Simulation summary

monoclinic W6Mo [C2/m, #12] by PET-OMat-S (machine-learned potential) => Hill shear modulus 139.2 GPa, E_VRH 359.5 GPa, Poisson's ratio ν_H in the Hill approximation 0.291, v_L (polycrystal) 5.175 km s⁻¹, transverse wave speed c_T in a polycrystalline solid 2.808 km s⁻¹, θ_D^el 369.3 K
Sc3Al2N5 [Immm] by PET-OMat-S (machine-learned potential) => Hill shear modulus 145.9 GPa, E_VRH 355.3 GPa, Poisson's ratio ν_H in the Hill approximation 0.218, v_L (polycrystal) 9.867 km s⁻¹, transverse wave speed c_T in a polycrystalline solid 5.926 km s⁻¹, θ_D^el 895.5 K
monoclinic Co4NiCu [Cm, #8] by MACE-MPA-0 (machine-learned potential) => Hill shear modulus 85.62 GPa, E_VRH 221.8 GPa, highest Γ-point phonon frequency of the simulation cell 265.9 cm-1, E_mix (ref. Co5Cu and Ni5Cu, both Cm) -12.09 meV per atom, Poisson's ratio ν_H in the Hill approximation 0.295, v_L (polycrystal) 5.747 km s⁻¹
tetragonal In4AsP2N [P-42m, #111] by PET-MAD-S 1.6 (machine-learned potential) => Hill shear modulus 29.33 GPa, E_VRH 77.87 GPa, highest Γ-point phonon frequency of the simulation cell 427.9 cm-1, E_mix (ref. In4AsP3 and In4AsN3, both P-43m) 49.09 meV per atom, Poisson's ratio ν_H in the Hill approximation 0.328, theoretical Vickers hardness (H_v, empirical model) 4.429 GPa
Al2NP [R3m] by DFT (PBE) => Hill shear modulus 54.84 GPa, E_VRH 141.2 GPa, C11 181.9 GPa, C12 72.38 GPa, C13 57.49 GPa
orthorhombic Pt3Au2Ag [Amm2, #38] by PET-OMAD-S (machine-learned potential) => Hill shear modulus 50.95 GPa, E_VRH 141.6 GPa
monoclinic GaAl5P2As4 [Cm, #8] by MACE-MPA-0+D3(BJ) (machine-learned potential) => Hill shear modulus 38.22 GPa, E_VRH 100.6 GPa, Poisson's ratio ν_H in the Hill approximation 0.316, theoretical Vickers hardness (H_v, empirical model) 5.772 GPa, v_L (polycrystal) 6.292 km s⁻¹, transverse wave speed c_T in a polycrystalline solid 3.263 km s⁻¹
monoclinic ZnCd3Se2STe [Pm, #6] by Stillinger-Weber (force field) => Hill shear modulus 30.22 GPa, E_VRH 77.10 GPa, highest Γ-point phonon frequency of the simulation cell 404.7 cm-1, E_mix (ref. Cd4Se2STe and Zn4Se2STe, both Pmm2) 7.635 meV per atom, Poisson's ratio ν_H in the Hill approximation 0.276, v_L (polycrystal) 4.200 km s⁻¹
cubic CoCuAl [F-43m, #216] by PET-OMat-S (machine-learned potential) => Hill shear modulus 3.72 GPa, E_VRH 11.06 GPa, C11 121.3 GPa, C12 119.5 GPa, C44 8.59 GPa
orthorhombic Cd2Zn2SeS3 [Fmm2, #42] by Stillinger-Weber (force field) => Hill shear modulus 35.25 GPa, E_VRH 90.38 GPa, highest Γ-point phonon frequency of the simulation cell 436.3 cm-1, E_mix (ref. CdZnS2 and CdZnSe2, both P-4m2) 6.557 meV per atom, Poisson's ratio ν_H in the Hill approximation 0.282, v_L (polycrystal) 4.922 km s⁻¹
cubic Sc4Al3Ru [Im-3m, #229] by PET-OMat-S (machine-learned potential) => Hill shear modulus 58.13 GPa, E_VRH 144.4 GPa, highest Γ-point phonon frequency of the simulation cell 377.6 cm-1, E_mix (ref. ScRu and ScAl, both Pm-3m) -43.38 meV per atom, Poisson's ratio ν_H in the Hill approximation 0.242, v_L (polycrystal) 6.475 km s⁻¹
rhombohedral Al4AsSb3 [R3m, #160] by PET-OMAD-S (machine-learned potential) => Hill shear modulus 29.07 GPa, E_VRH 73.92 GPa, C11 97.41 GPa, C12 33.80 GPa, C13 29.26 GPa, C33 105.8 GPa
trigonal ZrSn3Se8 [P-3m1, #164] by PET-OMat-S+D3(BJ) (machine-learned potential) => Hill shear modulus 16.76 GPa, E_VRH 43.52 GPa, C11 99.09 GPa, C12 38.26 GPa, C13 20.31 GPa, C33 30.67 GPa
tetragonal sodium tetraselenophosphate [P-42_1c, #114] by PET-OMAD-S (machine-learned potential) => Hill shear modulus 10.40 GPa, E_VRH 27.05 GPa, C11 39.31 GPa, C12 13.73 GPa, C13 14.92 GPa, C33 38.42 GPa
orthorhombic Hf2TiCN2 [Imm2, #44] by PET-OMat-S (machine-learned potential) => Hill shear modulus 157.0 GPa, E_VRH 388.2 GPa, Poisson's ratio ν_H in the Hill approximation 0.236, v_L (polycrystal) 6.469 km s⁻¹, transverse wave speed c_T in a polycrystalline solid 3.802 km s⁻¹, θ_D^el 558.5 K
rhombohedral CoCuSi4 [R-3m, #166] by PET-OMat-S (machine-learned potential) => Hill shear modulus 38.01 GPa, E_VRH 104.0 GPa, C11 186.1 GPa, C12 114.4 GPa, C13 102.0 GPa, C33 179.3 GPa